| formula | space group | functional | Fermi-level density of states D(E<sub>F</sub>) of the bulk crystal [states/(eV atom)] |
|---|---|---|---|
| titanium disilicide (TiSi<sub>2</sub>) | No. 70 | DFT (r2SCAN) | 0.356 |
| titanium monosilicide (TiSi) | No. 62 | RPBE on rescaled r2SCAN geometries | 0.273 |
| Pt | Fm-3m | RPBE on rescaled PBEsol geometries | 2.21 |
| iridium (Ir) | No. 225 | RPBE on rescaled r2SCAN geometries | 0.967 |
| metallic silver (Ag) | No. 225 | PBEsol on rescaled r2SCAN geometries | 0.262 |
| niobium disilicide (NbSi<sub>2</sub>) | No. 180 | PBEsol + non-self-consistent spin-orbit coupling on rescaled r2SCAN geometries | 0.354 |